## homogeneous gas-phase protolytic reaction between NbBr5 and HI producing NbBr4I and HBr
r²SCAN-D4//ωB97X-D3(BJ) results
remark: the same calculation in ωB97M-V missed its lab check on transition metals' reaction enthalpies
enthalpy of reaction at 298 K: 9.1 kJ mol⁻¹

## La-for-Hf substitution in a metal-insulator-metal structure of monoclinic HfO2(010) with W(110) contacts and 5.6 nm⁻² of excess O, 2.7 Å from the outer electrode plane, interface 1, nearest neighbours 6 O, 9.4×10¹³ per cm²
LAK results
remark: one site in one model; another form of the defect shifts it differently; only its sign was checked against measurements
shift in electron barrier height (positive if the EWF increases): 0.27 eV

## two-atom system of uncharged Na and Ni in free space, most stable electronic state found, E = 0 for the dissociated atoms
scalar-relativistic Hartree-Fock results
remark: not checked against measurements
E_int at R = 0.45 Å: 825.0 eV
E_int at R = 0.5 Å: 603.0 eV
E_int at R = 0.6 Å: 345.0 eV
E_int at R = 0.7 Å: 211.0 eV
E_int at R = 0.8 Å: 132.3 eV
E_int at R = 0.9 Å: 82.51 eV

## two-atom system of uncharged Sc and Br in free space, lowest-lying state found, unrestricted orbitals
scalar-relativistic CCSD(T) results
remark: less sure, as one determinant describes the pair poorly; unlike r2SCAN's
net unpaired electron count at an internuclear distance of 1.1 Å: 2

## α-quartz SiO2 [No. 154], Ge–N defect pair (Ge_Si–N_O), spin-1/2 center with charge 0 and roughly C1 symmetry
r²SCAN on HSE06 geometries results
total spin-up minus spin-down population of the Ge atoms: 0.00 electrons
total spin-up minus spin-down population of the N atoms: 0.89 electrons
total spin-up minus spin-down population of the O atoms: 0.11 electrons
total spin-up minus spin-down population of the Si atoms: 0.01 electrons

## Si [No. 227], ordered substitutional alloy with Te occupying 1/16 of the Si sites, Si15Te (F-43m), uncharged cell, pure shear stress on (111) along [11-2], other stresses zero
r2SCAN meta-GGA results
deformation energy (17.5% strain in shear): 48.6 meV per atom
deformation energy (21% strain in shear): 67.5 meV per atom
deformation energy (24.5% strain in shear): 89.9 meV per atom
deformation energy (28% strain in shear): 115.9 meV per atom
deformation energy (31.5% strain in shear): 145.6 meV per atom
deformation energy (35% strain in shear): 178.2 meV per atom

## HN(CH3)2* dissociation to N(CH3)2* + H* at the (111) surface of rhodium
harmonic transition-state theory on optB88-vdW//rev-vdW-DF2 results
remark: the same calculation in rev-vdW-DF2 missed its lab check on barriers
log10 k_fwd (s⁻¹) at 200 °C: 2.7
log10 k_fwd (s⁻¹) at 300 °C: 4.6
log10 k_fwd (s⁻¹) at 400 °C: 6.0
log₁₀(k_−1/s⁻¹), reverse step, per site with θ = 1 for each reacting adsorbate, T = 300 °C: 5.2
log10 of the probability of reaction per surface impingement from the gas at 300 °C: -0.6

## amorphous In-Ga-Zn oxide (In:Ga:Zn = 2:1:1), O atom (bonded to 2 In, 1 Ga and 1 Zn; 2.75 Å from the defect) at interstitial H (charge +1; as a hydroxyl; nearest metals In at 2.6 Å, Ga at 2.6 Å, In at 2.7 Å, Ga at 2.8 Å and In at 2.8 Å)
LAK on r²SCAN geometries results
remark: such values missed their lab check; a learned potential made the glass
nuclear quadrupole coupling constant C_Q of ¹⁷O: -2.75 MHz

## TiAl3 [I4/mmm], Cl trapped at a vacancy of Al, the lowest of the inequivalent Al sites, Cl next to 4 Ti and 8 Al
r2SCAN meta-GGA results
q_Bader(Cl): -1.01 e
Bader atomic volume of chlorine: 18.3 Å^3

## the aqueous equilibrium [Hf(SO4)(OH)2(H2O)3] + HSO4⁻ + H⁺ ⇌ [Hf(SO4)2(H2O)4] + H2O, ligand, in any protonation state: sulfate
LC-ωPBE-D3(BJ)/SMD//B3LYP-D4 with no outer waters and a literature proton hydration energy results
remark: not checked against measurements, and ωB97M-V/SMD's mean absolute error on binding constants is 8.1 log units
logarithm of the equilibrium constant (log_10 K) at 25 °C: 8.0

## bare m-ZrO2(-111) surface, surface Zr atom (bonded to 6 O, and to C of the adsorbate; 1.4 Å below the adsorbate-free surface's top heavy atom) beside intact adsorbed Ru(EtCp)2, adsorption density 0.75 nm⁻²
HSE06 ΔSCF on r²SCAN+rVV10 geometries results
remark: its lab check passed, but had no case like this; less sure for a transition metal in a compound
binding energy offset of the zirconium 3d5/2 photoemission peak from the substrate's own peak: 0.05 eV

## the gas-phase dissociative electron attachment e⁻ + CdMe2 → CdMe + CH3⁻
PBE0-D3(BJ)//ωB97X-D3(BJ) results
remark: not checked against measurements
thermochemical threshold Eth(0 K): 2.66 eV

## Re(0001) + 3.8 Cl nm⁻² (terrace), etch step *ReCl3 + *Cl → ReCl4(g) (the Re is an adatom, and takes Cl from the terrace), simulation cell with a 1.05 nm² cross-section parallel to the surface
transition-state theory on r²SCAN+rVV10 results
remark: not checked against measurements; a higher saddle may lie on the way; a structure isn't fully relaxed; the path was followed in a higher electronic state; the products lie above the transition state
log10 of the first-order rate constant k (s⁻¹) for crossing the barrier at 25 °C: 0.1
log10 of the first-order rate constant k (s⁻¹) for crossing the barrier at 250 °C: 5.6
log10 of the first-order rate constant k (s⁻¹) for crossing the barrier at 600 °C: 8.6

## amorphous-phase InGaZnO4, In atom (bonded to 6 O; 2.63 Å from the defect) at interstitial H (charge +1; as a hydroxyl; nearest metals Zn at 2.5 Å, Zn at 2.5 Å, In at 2.6 Å, In at 2.8 Å and In at 3.1 Å)
r2SCAN meta-GGA results
remark: such values missed their lab check, which had only other elements; a learned potential made the glass; includes a lasting rearrangement of the glass
¹¹⁵In nuclear quadrupole coupling constant (C_Q): 268 MHz
asymmetry parameter η of the electric field gradient tensor: 0.58

## oxygen-vacancy–hydrogen complex near the interface of an amorphous HfO2 film on amorphous SiO2, a-HfO2 side of interface 1, d = 0.3 Å
TASK results
remark: one site in one model; shallow levels aren't counted; the passivant doesn't stay bonded at the defect; includes a wider rearrangement of the stack; its depth differs with its charge
q(EF = E_VBM), a-HfO2: 3 e
q(EF = E_CBM), a-HfO2: -1 e

## the aqueous cleavage of the Si-As bond of SiH2(OH)-AsH2 (a cluster model of arsenic-doped silicon) by F⁻, 3 further explicit waters, etchant at 1 mol/L, associative path
LC-ωPBE-D3(BJ)/SMD//B3LYP-D4 results
remark: this method missed its lab check; the change with temperature is unreliable
lg(k/s⁻¹) per bond from Eyring theory at 80 °C and c(etchant) = 1 mol/L: 3.6

## the aqueous cleavage of the Si-N bond of SiF3-N(SiH3)2 (a cluster model of silicon nitride) by water (helped by NH3), 3 further explicit waters, etchant at 1 mol/L, associative path
ωB97M-V/C-PCM//B3LYP-D4 results
remark: this method missed its lab check; no saddle was found, so a constrained structure stands in for it
Gibbs free energy of the first transition state (Si-O bond formation) relative to the separated reactants at 25 °C: 37.3 kJ mol⁻¹

## (Ga, Gd)-codoped w-AlN with Ga on 12.5% and Gd on 12.5% of cation sites, zero external stress, random alloy modelled by one Al36Ga6Gd6N48 SQS
r²SCAN+rVV10 results
remark: this method missed its lab check
square of the thickness-mode electromechanical coupling factor kt: 7.0 %

## amorphous indium gallium oxide with an atomic In:Ga ratio of 3:1, Ga atom (neighbours O at 1.86, 1.92, 1.94, 1.98 and 2.04 Å; nearest metal In at 3.07 Å; 2.44 Å from the defect) at interstitial H (charge +1; as a hydroxyl; nearest metals Ga at 2.4 Å, In at 2.5 Å, Ga at 2.5 Å, In at 2.5 Å and In at 2.6 Å)
r2SCAN meta-GGA results
remark: not checked against measurements; a learned potential made the glass; the structure isn't a minimum in HSE06; without the cell's charged background, about 0.2 eV higher per unit of positive charge; with the core hole its sign may differ
initial-state contribution to the Ga 1s binding energy shift from the average over Ga atoms in the defect-free film: 0.42 eV
initial-state Ga 1s core-level binding energy shift relative to the same atom in the defect-free structure: 0.45 eV

## 7 at.% F-doped silica glass (SiOF) modeled as Si36F8O68, reaction Si-O + HCl → Si-Cl + H-O of one molecule with one Si-O bond, attack on Si bonded to 3 O and 1 F, cleaving one typical 1.6 Å bond to O that bridges 2 Si at 136°
PBE0-D3(BJ) on r²SCAN+rVV10 geometries results
remark: the glass is a bond-switching model; the highest of 2 saddles
computed supercell bandgap at the Γ point in the transition state: 7.20 eV

## periodic (110) heterostructure of alternating SrTiO3 and SrZrO3 perovskite layers, alternating slabs 1 and 1 cation planes thick, cell and ions relaxed without stress, sp. gr. P21, pseudocubic axes ordered a ≤ b
r²SCAN+rVV10 results
remark: not checked against measurements; the cell is polar, so this may be a frozen ferroelectric's response; omits the quantum motion that keeps real SrTiO3 non-polar
ionic polarization P_ion (nominal charges): 15.7 μC cm⁻²

## the Σ13 (431)[-111] symmetric tilt grain boundary in rock-salt TiN
PBEsol + Landauer transport results
remark: the same calculation in r2SCAN missed its lab check on pure metals' clean boundaries
AR: 0.939 fΩ m²
average reflection probability R: 54.4 %
area-normalized Landauer conductance: 0.5793 ×10¹⁵ S/m²

## gaseous SiClBr2, name: dibromochlorosilyl radical
ωB97X-D3(BJ) results
Hirshfeld charge q(Si): 0.25 e
Hirshfeld charge q(Cl): -0.10 e
Hirshfeld atomic charge of each Br: -0.07 e
integrated spin density on the Si atom (Hirshfeld partitioning): 0.63
integrated spin density on the Cl atom (Hirshfeld partitioning): 0.11
Hirshfeld atomic spin population of each Br: 0.13

## bond scission in adsorbed HCHO yielding HCO* + H* on the Ni/Si termination of NiSi(010) (Miller indices for b < a < c)
optB88-vdW//rev-vdW-DF2 results
remark: the same calculation in rev-vdW-DF2 missed its lab check
intrinsic activation energy of the surface step, from the adsorbed reactant: 0.95 eV
apparent activation energy relative to the gas-phase reactant: -1.43 eV

## RuF3 adsorbed on an aluminum-terminated RuAl(100) slab precovered with 4.7 iodine atoms per nm², 1.07 nm² of surface per periodic cell
r²SCAN+rVV10//rev-vdW-DF2 results
remark: the same calculation in rev-vdW-DF2 missed its lab check on clean surfaces
adsorption energy ΔE_ads (exothermic negative): -6.69 eV

## an isolated pair of neutral Na and Ga atoms, lowest electronic state found, relative to the separate atoms
scalar-relativistic ωB97M-V results
remark: not checked against measurements
E_int at R = 1.6 Å: 5.780 eV
E_int at R = 1.8 Å: 3.039 eV
E_int at R = 2 Å: 1.504 eV
E_int at R = 2.2 Å: 0.502 eV
E_int at R = 2.4 Å: -0.040 eV
E_int at R = 2.6 Å: -0.451 eV

## hexagonal wurtzite ZnO(0001) surface hydroxylated with 5.6 bridge-bonded OH per nm², reaction O-H* + ZnMe2 → O-ZnMe* + CH4 (first ligand exchange), cell cross-section 1.08 nm² parallel to the surface
ωB97M-V//r²SCAN+rVV10 results
remark: not checked against measurements; the polar slab has an unscreened field
adsorption energy of the reactant before it reacts (negative values mean binding): -1.01 eV
reaction energy ΔE, separated reactants → separated products: -1.20 eV
E_rxn with the gaseous product still adsorbed, relative to the separated reactants: -1.45 eV
energy needed to release the adsorbed product into the gas phase: 0.25 eV

## gas-phase ion-pair process e⁻ + Mn(O2CH)2 → Mn(O2CH)⁺ + O2CH⁻ + e⁻
PBE0-D3(BJ)//ωB97X-D3(BJ) results
remark: not checked against measurements
thermochemical threshold Eth(0 K): 8.71 eV

## aqueous-phase scission of the indium–phosphorus bond in InCl2(H2O)-PH2 (a molecular model for InP) by HF, 3 extra explicit H2O, [etchant] = 1 M, incoming ligand coordinates to the metal first
PBE0-D3(BJ)/SMD//B3LYP-D4 results
remark: this method missed its lab check; the metal has fewer neighbors than in many solids, so may react far more easily than its film; the metal may hold too few waters; ωB97M-V's barriers on metals are below measured ones
Gibbs energy of activation at 25 °C taken as the largest increase from the reactants or any preceding minimum: 53.4 kJ mol⁻¹
lg(k/s⁻¹) per bond from Eyring theory at 25 °C and c(etchant) = 1 mol/L: 3.4

## α-AlF3(01-12), six-coordinated site, ligand transfer F* + AlCl(CH3)2 → CH3* + AlFCl(CH3), which hands CH3 to a top Al atom (originally bonded to 6 F), simulation cell with a 1.92 nm² cross-section parallel to the surface
rev-vdW-DF2//r²SCAN+rVV10 results
remark: r2SCAN+rVV10 missed its lab check on barriers; a higher saddle may lie on the way; a lower path may exist; the barrier may be largely the molecule's release from another site; the saddle may be that of another motion
activation barrier relative to the adsorbed state: 1.37 eV
TS energy relative to separated reactants: -0.54 eV
reverse barrier height referenced to the adsorbed products: 1.84 eV
overall energy barrier, desorption included (largest energy rise from any state to any later state): 2.46 eV

## (Ca, Zr)-codoped w-Al0.75Sc0.25N with Ca on 8.33% and Zr on 8.33% of cation sites, 0 GPa, Al28Sc12Zr4Ca4N48 quasirandom supercell, single configuration, one polar domain
DFT (PBEsol) results
remark: the same calculation in r2SCAN+rVV10 missed its lab check
piezoelectric strain constant d33: 40.7 pm/V
piezoelectric strain constant d31: -14.8 pm/V
piezoelectric strain constant d15: -3.1 pm/V
d33,f (clamped film, along c): 17.52 pm/V

## bimolecular gas-phase abstraction step H + GeH4 → GeH3 + H2
ωB97X-D3(BJ) results
activation entropy ΔS‡ at 298 K and 1 bar for the doublet pathway from isolated reactants: -74.8 J/(mol K)
zero-point energy correction to the activation enthalpy from separated reactants (doublet pathway): -1.4 kJ mol⁻¹